Calculated properties

Within DFT (r2SCAN), La2MnRh2 [Immm, orthorhombic] is found to have a mean Bader charge (La) of 1.29 e, a mean Bader charge (Mn) of 0.21 e and a mean Bader charge (Rh) of -1.40 e.
Within DFT (r2SCAN), Y6AsS5 [C2/m, monoclinic] is found to have a mean Bader charge (Y) of 1.75 e, a mean Bader charge (As) of -2.00 e and a mean Bader charge (S) of -1.70 e.